AM05 run on Bi2BaCl8 (C2/m, monoclinic) finished: hole mass (harmonic mean over directions) = 1.228 m_e
DFT-LDA run on NiCoSi4 (R-3m, rhombohedral) finished: lattice constant a = 3.749 Å, lattice constant c = 18.41 Å, density = 5.111 g/cm³, mean distance to the nearest neighbour = 2.279 Å, shortest distance between two atoms = 2.265 Å
PBE+D3 run on Ag3Br2I (I4/mmm, tetragonal), (110) face, 5.8 Å slab finished: computed smallest direct gap = 2.366 eV
DFT-LDA run on Ga2CoRu (P4/mmm, tetragonal) finished: density of states at the Fermi level = 0.537 states/eV per atom, mean Fermi velocity = 3.733 10⁵ m/s
GGA-PBE run on WMo3Te8, two-dimensional (2D) nanosheet finished: work function = 4.53 eV
GGA-PBE run on MoOS (F-43m, cubic), (110) face, 9.8 Å slab (remark: doubtful: the cells may differ in a second way, such as a distortion that only some of them made, so their differences needn't come from the stated change) finished: magnetic moment = 0.39 μB/atom
GGA-PBEsol run on Ca4PSbO (I4mm), neutral O vacancy, 35-atom cell finished: mean outward shift of the defect site's first shell of neighbours = 0.052 Å, largest shift of a host atom = 0.101 Å
RPBE run on TiHfSi4 (Amm2, orthorhombic), (010) face, 7.2 Å slab (remark: doubtful: it includes the strain energy of another functional's geometry) finished: surface energy = 1.75 J/m2
r²SCAN run on Ti2SiGe (C2/m, monoclinic), (010) face, 9.1 Å slab finished: work function = 4.14 eV
rev-vdW-DF2 run on Si3CGe2 (Cm) finished: density of states within about 0.4 eV of the Fermi level = 0.090 states/eV per atom
vdW-DF2 run on In2GaAs2Sb (Imm2), (100) surface, 6.5 Å film (remark: doubtful: it includes the strain energy of another functional's geometry) finished: surface energy = 0.43 J/m2
GGA-PBEsol run on TaSn3Se8, In substituting for Sn (site 1 of 2) in a sheet, 1 in 6 finished: density of states within about 0.4 eV of the Fermi level = 0.203 states/eV per atom
GGA-PBE run on TaSiC2 (P3m1, trigonal), indium-on-silicon substitution (site 2 of 3), on 1 of 12 sublattice sites finished: substitution energy = 2.73 eV
GGA-PBEsol run on silver sulphide (Cmcm, orthorhombic) finished: computed smallest direct gap = 0.927 eV [observed: Ag2S (P21/c): band gap = 1.0 eV (300 K)]
GLLB-SC run on magnesium germanium phosphide (I-42d, tetragonal) finished: computed band gap = 2.50 eV [observed: MgGeP2 (sphalerite, F-43m): band gap = 2.0 eV]
DFT-LDA run on NiTiGe2 (Pmn21, orthorhombic), (100) face, 7.7 Å slab finished: work function = 4.56 eV
PET-OMAD-S (machine-learned potential) run on AlSc4N5 (Immm, orthorhombic) finished: bulk modulus = 210 GPa
GGA-PBE run on AgCoAs4 (P21/c, monoclinic), (010) face, 9.0 Å slab finished: work function = 4.57 eV
GGA-PBE run on NiPtSi2 (Pmn21, orthorhombic), (100) face, 7.0 Å slab (remark: doubtful: it includes the strain energy of another functional's geometry) finished: surface energy = 1.68 J/m2
PW91 run on Ga2Al4Se5S, two-dimensional (2D) nanosheet finished: electron affinity = 3.81 eV
rev-vdW-DF2 run on cadmium chloride (C2/m, monoclinic), magnesium-on-cadmium substitution, on 1 of 12 sublattice sites finished: substitution energy = -2.44 eV
r²SCAN run on wurtzite AlP (P63mc), (10-10) surface, 10.0 Å film finished: surface energy = 0.91 J/m2
TPSS run on Al3NP2 (Pm, monoclinic) finished: electron effective mass = 0.68 m_e
BLYP+D3(BJ) run on potassium selenide (I4/mmm, tetragonal), phosphorus-on-selenium substitution, +1.5% (001) epitaxial strain, dopant fraction 1/8 (remark: doubtful: it includes the strain energy of another functional's geometry) finished: substitution energy = 3.35 eV
MACE-MPA-0 (machine-learned potential) run on GaB3P4 (P-43m, cubic) finished: shear modulus (Hill average) = 62.63 GPa, Young's modulus (Hill average) = 160.3 GPa, elastic constant C11 = 174.9 GPa, elastic constant C12 = 94.71 GPa, elastic constant C44 = 84.43 GPa, Poisson's ratio (Hill average) = 0.280
DFT-LDA run on titanium diantimonide (I4/mcm, tetragonal), (101) face, 4.3 Å slab (remark: doubtful: it includes the strain energy of another functional's geometry) finished: surface energy = 1.16 J/m2
rev-vdW-DF2 run on MoTaS4 (C2/m, monoclinic), two-dimensional (2D) nanosheet, 1-layer finished: work function = 6.15 eV
GGA-PBE run on AlGaP2 (R3m, rhombohedral), (11-20) face, 5.8 Å slab finished: ionization potential = 5.58 eV
rev-vdW-DF2 run on GeBiSbTe4 (R3m, rhombohedral) finished: lattice constant a = 4.328 Å, lattice constant c = 41.33 Å, density = 6.788 g/cm³, mean distance to the nearest neighbour = 3.006 Å, mean distance from Bi to its 6 nearest neighbours = 3.174 Å
r²SCAN run on cuprite-type silver(I) oxide (Pn-3m, cubic), (111) face, 10.7 Å slab finished: ionization potential = 5.09 eV
GGA-PBEsol run on tetraindium tritelluride (R-3m, rhombohedral), (10-11) face, 7.4 Å slab finished: work function = 4.18 eV
PBE0@PBE run on SnGe3Se2S2 (Pm, monoclinic) finished: computed band gap = 1.84 eV